ωB97M-V/SMD//B3LYP-D4 run on the third transition state in the aqueous cleavage of the Ge-Cl bond of Ge(OH)3-Cl by H3PO4, 3 further explicit waters, etchant at 1 mol/L, associative path; at this point: Ge-Cl breaks and H transfer finished: WBI of the Ge–Cl bond to the leaving group = 0.46, central Ge atomic charge (IAO) = 1.67 e, IAO partial charge of the leaving chlorine atom = -0.53 e
ωB97M-V/SMD//B3LYP-D4 run on second transition state in the aqueous cleavage of the Ge-Cl bond of Ge(OH)3-Cl by F⁻, 3 further explicit waters, etchant at 1 mol/L, associative path; at this point: Ge-Cl breaks finished: WBI of the Ge–Cl bond to the leaving group = 0.20, central Ge atomic charge (IAO) = 1.76 e, IAO partial charge of the leaving chlorine atom = -0.73 e
ωB97M-V/SMD//B3LYP-D4 run on the first transition state in the aqueous cleavage of the Ge-Cl bond of Ge(OH)3-Cl by water, 3 further explicit waters, in pure water, associative path; at this point: Ge-O forms finished: WBI of the Ge–Cl bond to the leaving group = 0.79, central Ge atomic charge (IAO) = 1.61 e, IAO partial charge of the leaving chlorine atom = -0.39 e, WBI of the forming Ge–O bond = 0.13
ωB97M-V/SMD//B3LYP-D4 run on first intermediate in the aqueous cleavage of the Ge-Cl bond of Ge(OH)3-Cl by acid hydrolysis with H3O⁺, 3 further explicit waters, etchant at 1 mol/L, associative path; at this point: adduct finished: WBI of the Ge–Cl bond to the leaving group = 0.70, central Ge atomic charge (IAO) = 1.61 e, IAO partial charge of the leaving chlorine atom = -0.45 e
ωB97M-V/SMD//B3LYP-D4 run on the first transition state in the aqueous cleavage of the Ge-Cl bond of Ge(OH)3-Cl by HF, 3 further explicit waters, etchant at 1 mol/L, associative path; at this point: Ge-F forms and H transfer finished: WBI of the Ge–Cl bond to the leaving group = 0.77, central Ge atomic charge (IAO) = 1.61 e, IAO partial charge of the leaving chlorine atom = -0.41 e, WBI of the forming Ge–F bond = 0.18